r2SCAN meta-GGA gives the (010) face of Rh<sub>3</sub>Mn<sub>2</sub>Si [Cmmm] (d<sub>slab</sub> = 6.3 Å) (remark: doubtful: it includes the strain energy of another functional's geometry) a surface energy per unit area of 1.90 J/m^2.
r2SCAN meta-GGA predicts that the (11-20) face of BeBaPH [P3m1] (d<sub>slab</sub> = 9.9 Å) has a surface energy per unit area of 0.57 J/m^2.
MS2 gives the (100) face of ordered Mg<sub>0.5</sub>Cd<sub>0.5</sub>Te [Pmn2<sub>1</sub>] (d<sub>slab</sub> = 11.4 Å) (remark: doubtful: it includes the strain energy of another functional's geometry) a surface energy per unit area of 0.29 J/m^2.
PET-MAD-S 1.6 (machine-learned potential) predicts that the (110) face of Pd<sub>3</sub>NbZr<sub>4</sub> [P4/mmm] (d<sub>slab</sub> = 7.2 Å) has a surface energy per unit area of 1.71 J/m^2.